DFT results

With LDA, we obtain for trigonal WSnHfSe6 (P3m1) (remark: doubtful: it includes the strain energy of another functional's geometry) a ΔEf of -0.58 eV per atom.
With revTPSS, we obtain for Cu6GaBi (Pmm2) (remark: doubtful: it includes the strain energy of another functional's geometry) a ΔEf of 0.04 eV per atom.
Calculations on tetragonal ordered Mo0.5W0.5Se3 (P4mm) with AM05 (remark: doubtful: it includes the strain energy of another functional's geometry) yield a ΔEf of 0.16 eV per atom.
Calculations on orthorhombic KAuZrS3 (Cmcm) with PET-OMAD-S+D3(BJ) (machine-learned potential) yield a ΔEf of -1.25 eV per atom.
With r²SCAN, we obtain for rhombohedral Cd2AsI (R3m) (remark: doubtful: it includes the strain energy of another functional's geometry) a ΔEf of -0.40 eV per atom.
Calculations on tetragonal ZrTaPdZn (P4mm) with rev-vdW-DF2 (remark: doubtful: it includes the strain energy of another functional's geometry) yield a ΔEf of -0.16 eV per atom.
Calculations on tetragonal Li2VTe2 (P-4m2) with rSCAN (remark: doubtful: it includes the strain energy of another functional's geometry) yield a ΔEf of -0.76 eV per atom.
With PBE, we obtain for orthorhombic Fe3CoPt3Ni5 (Pmm2) a ΔEf of -0.16 eV per atom.
Calculations on tetragonal RuCoSi4 (P4/mmm) with PBE yield a ΔEf of -0.35 eV per atom.
Calculations on trigonal ordered HfSe0.5Te1.5 (P3m1) with LDA (remark: doubtful: it includes the strain energy of another functional's geometry) yield a ΔEf of -0.79 eV per atom.
With PBE, we obtain for TaVO5 (Cmmm) a ΔEf of -2.39 eV per atom.
With optB88-vdW, we obtain for tetragonal Ca2MoFeSi2 (P-4m2) (remark: doubtful: it includes the strain energy of another functional's geometry) a ΔEf of -0.33 eV per atom.
Calculations on Zr2CSi (R-3m) with PBE yield a ΔEf of -0.77 eV per atom.
Calculations on orthorhombic hafnium disilicide (HfSi2) (Fddd) with r²SCAN yield a ΔEf of -0.48 eV per atom.
Calculations on rhombohedral Pb2CGe (R3m) with r²SCAN+SOC (remark: doubtful: it includes the strain energy of another functional's geometry) yield a ΔEf of 0.98 eV per atom.
Calculations on hexagonal ordered Hg0.5Zn0.5Te (P6_3mc) with r²SCAN yield a ΔEf of -0.36 eV per atom.